## La on Zr's site in a stack of monoclinic ZrO$_2$(010) between TiN(001) electrodes with 5.5 more O per nm², 5.9 Å from the electrode's outer plane at interface 1, in the monoclinic ZrO2, at a site bonded to 7 O, 9.2×10¹³ per cm²
HSE06 results
remark: one site in one model
defect charge state with E$_F$ aligned to the electrode Fermi level: -1 e
number of electrons the electrode gains from the defect, from Bader analysis: -0.30
shortest bond length of the La atom, to O: 2.22 Å
atoms-in-molecules (AIM) net charge on the lanthanum atom: 2.18 e

## O vacancy in an Ru(0001)-electrode stack of amorphous SiO$_2$ holding 1.1 more O per nm², 8.0 Å from the electrode's outer plane at interface 2, in the amorphous SiO2, at a site bonded to 2 Si, 10.5×10¹³ per cm²
HSE06 results
remark: one site in one model; run without spin
defect charge state with E$_F$ aligned to the electrode Fermi level: 0.00 e
number of electrons the electrode gains from the defect, from Bader analysis: -0.01
d$_{min}$(Si–Si) across the vacancy: 2.45 Å

## O interstitial in a TiN(001)-electroded amorphous Al$_2$O$_3$ stack with 5.2 extra O atoms per nm² of area, 9.0 Å from the electrode's outer plane at interface 2, in the amorphous Al2O3, 8.6×10¹³ per cm²
r²SCAN results
remark: one site in one model
defect charge state with E$_F$ aligned to the electrode Fermi level: -2 e
number of electrons the electrode gains from the defect, from Bader analysis: -0.62
atoms-in-molecules (AIM) net charge on the oxygen atom: -1.71 e
shortest bond length of the O atom, to Al: 1.72 Å

## single missing O atom in a stack of amorphous HfO$_2$ between two TiN(001) electrodes with 5.2 further O atoms per nm², 8.0 Å from the electrode's outer plane at interface 2, in the amorphous HfO2, at a site bonded to 4 Hf, 8.6×10¹³ per cm²
LAK results
remark: one site in one model; only metastable here
defect charge state with E$_F$ aligned to the electrode Fermi level: 2 e
number of electrons the electrode gains from the defect, from Bader analysis: 0.69

## F on O's site in a stack of amorphous HfO2 between Ru(0001) electrodes, 9.1 Å from the electrode's outer plane at interface 1, in the amorphous HfO2, at a site bonded to 3 Hf, 10.5×10¹³ per cm²
HSE06 results
remark: one site in one model; run without spin
defect charge state with E$_F$ aligned to the electrode Fermi level: 1 e
number of electrons the electrode gains from the defect, from Bader analysis: 0.38
shortest bond length of the F atom, to Hf: 2.1 Å
atoms-in-molecules (AIM) net charge on the fluorine atom: -0.81 e

## O vacancy in an W(110)-electrode stack of amorphous SiO$_2$ holding 1.8 more O per nm², 8.0 Å from the electrode's outer plane at interface 2, in the amorphous SiO2, at a site bonded to 2 Si, 8.8×10¹³ per cm²
HSE06 results
remark: one site in one model
defect charge state with E$_F$ aligned to the electrode Fermi level: 0.00 e
number of electrons the electrode gains from the defect, from Bader analysis: 0.06
d$_{min}$(Si–Si) across the vacancy: 2.46 Å

## O vacancy in an Mo(110)-electrode stack of amorphous SiO$_2$ holding 1.8 more O per nm², 7.7 Å from the electrode's outer plane at interface 2, in the amorphous SiO2, at a site bonded to 2 Si, 8.9×10¹³ per cm²
HSE06 results
remark: one site in one model
defect charge state with E$_F$ aligned to the electrode Fermi level: 0.00 e
number of electrons the electrode gains from the defect, from Bader analysis: -0.01
d$_{min}$(Si–Si) across the vacancy: 2.41 Å

## oxygen vacancy in a stack of (001)-oriented monoclinic HfO$_2$ between two TaN(001) electrodes, 7.6 Å from the electrode's outer plane at interface 1, in the monoclinic HfO2, at a site bonded to 3 Hf, 7.5×10¹³ per cm²
r²SCAN results
remark: one site in one model
defect charge state with E$_F$ aligned to the electrode Fermi level: 0.00 e
d$_{min}$(Hf–Hf) across the vacancy: 3.22 Å

## single missing O atom in a stack of amorphous SiO$_2$ between two TaN(001) electrodes with 4.0 further O atoms per nm², 5.9 Å from the electrode's outer plane at interface 1, in the amorphous SiO2, at a site bonded to 2 Si, 8.0×10¹³ per cm²
HSE06 results
remark: one site in one model
defect charge state with E$_F$ aligned to the electrode Fermi level: 0.00 e
number of electrons the electrode gains from the defect, from Bader analysis: 0.01
d$_{min}$(Si–Si) across the vacancy: 2.17 Å

## oxygen monovacancy in a TiN(111)/Hf$_{0.5}$Zr$_{0.5}$O$_2$ (orthorhombic)/TiN(111) trilayer containing 5.6 surplus O atoms per nm², 6.2 Å from the electrode's outer plane at interface 2, in the orthorhombic Hf0.5Zr0.5O2, at a site bonded to 2 Hf + 1 Zr, 6.3×10¹³ per cm²
HSE06 results
remark: one site in one model; includes a false magnetism of the electrode
defect charge state with E$_F$ aligned to the electrode Fermi level: 0.00 e
number of electrons the electrode gains from the defect, from Bader analysis: 0.00
minimum Zr–Hf separation across the vacancy: 3.47 Å

## Al on Hf's site in a stack of monoclinic HfO2(010) between Mo(110) electrodes with 5.6 more O per nm², 10.6 Å from the electrode's outer plane at interface 2, in the monoclinic HfO2, at a site bonded to 7 O, 9.4×10¹³ per cm²
LAK results
remark: one site in one model
defect charge state with E$_F$ aligned to the electrode Fermi level: -1 e
number of electrons the electrode gains from the defect, from Bader analysis: -0.38
atoms-in-molecules (AIM) net charge on the aluminum atom: 2.60 e

## oxygen vacancy in a stack of (001)-oriented monoclinic HfO$_2$ between two Ti$_3$AlC(001) electrodes, 7.4 Å from the electrode's outer plane at interface 1, in the monoclinic HfO2, at a site bonded to 3 Hf, 7.5×10¹³ per cm²
r²SCAN results
remark: one site in one model
defect charge state with E$_F$ aligned to the electrode Fermi level: 0.00 e
number of electrons the electrode gains from the defect, from Bader analysis: 0.01
d$_{min}$(Hf–Hf) across the vacancy: 3.29 Å

## single missing O atom in a stack of amorphous Ta$_2$O$_5$ between two TiN(001) electrodes with 5.2 further O atoms per nm², 6.2 Å from the electrode's outer plane at interface 1, in the amorphous Ta2O5, at a site bonded to 3 Ta, 8.6×10¹³ per cm²
LAK results
remark: one site in one model
defect charge state with E$_F$ aligned to the electrode Fermi level: 2 e
number of electrons the electrode gains from the defect, from Bader analysis: 0.60

## interstitial H in a stack of amorphous HfO2 and amorphous SiO2 between TiN(001) electrodes with 1.7 more O per nm², 10.9 Å from the electrode's outer plane at interface 1 (with the amorphous HfO2) and 1.4 Å from the boundary between the oxides, in the amorphous HfO2, 8.6×10¹³ per cm²
r²SCAN results
remark: one site in one model; the charge is unsure
defect charge state with E$_F$ aligned to the electrode Fermi level: -1 e

## N on O's site in a stack of orthorhombic Hf0.5Zr0.5O2 between W(001) electrodes with 6.0 more O per nm², 9.1 Å from the electrode's outer plane at interface 2, in the orthorhombic Hf0.5Zr0.5O2, at a site bonded to 2 Hf + 1 Zr, 7.5×10¹³ per cm²
LAK results
remark: one site in one model
defect charge state with E$_F$ aligned to the electrode Fermi level: -1 e
number of electrons the electrode gains from the defect, from Bader analysis: -0.41
atoms-in-molecules (AIM) net charge on the nitrogen atom: -1.75 e

## an O vacancy in a stack of amorphous Al2O3 between Ru(0001) electrodes, 5.5 Å from the electrode's outer plane at interface 2, in the amorphous Al2O3, at a site bonded to 3 Al, 10.5×10¹³ per cm²
LAK results
remark: one site in one model; the charge is unsure
defect charge state with E$_F$ aligned to the electrode Fermi level: 2 e

## N_O in an amorphous-HfO$_2$ stack between W(110) electrodes carrying 6.2×10¹⁴ additional O per cm², 9.4 Å from the electrode's outer plane at interface 1, in the amorphous HfO2, at a site bonded to 4 Hf, 8.8×10¹³ per cm²
HSE06 results
remark: one site in one model
defect charge state with E$_F$ aligned to the electrode Fermi level: -1 e
number of electrons the electrode gains from the defect, from Bader analysis: -0.38
shortest bond length of the N atom, to Hf: 2.05 Å
atoms-in-molecules (AIM) net charge on the nitrogen atom: -1.79 e

## F replacing O in the TaN(001) / a-Al$_2$O$_3$ / TaN(001) stack with 4.8 O atoms per nm² in excess, 8.9 Å from the electrode's outer plane at interface 1, in the amorphous Al2O3, at a site bonded to 3 Al, 8.0×10¹³ per cm²
LAK results
remark: one site in one model
defect charge state with E$_F$ aligned to the electrode Fermi level: 1 e
number of electrons the electrode gains from the defect, from Bader analysis: 0.40
atoms-in-molecules (AIM) net charge on the fluorine atom: -0.95 e

## O-vacancy defect in a sandwich of Pt(111), amorphous HfO$_2$ and Pt(111), 9.4 Å from the electrode's outer plane at interface 1, in the amorphous HfO2, at a site bonded to 4 Hf, 9.9×10¹³ per cm²
LAK results
remark: one site in one model; run without spin
defect charge state with E$_F$ aligned to the electrode Fermi level: 2 e
number of electrons the electrode gains from the defect, from Bader analysis: 0.93